DFT results

Compound & Symmetry & Functional & Remark & ΔE$_{f}$ [eV per atom] \\
\hline
TaSiCSn & P3m1 & DFT (LDA) & doubtful: it includes the strain energy of another functional's geometry & 0.6 \\
FeGa$_{4}$ & Im$\bar{3}$m & DFT (PBEsol) & doubtful & -0.2 \\